First-principles data

## CsBaAs [P4/nmm]
r2SCAN meta-GGA results
theoretical band gap: 1.23 eV

## sphalerite zinc selenide
HSE06 hybrid DFT results
theoretical band gap: 2.43 eV
observed: band gap 2.82 eV (zincblende, 0 K)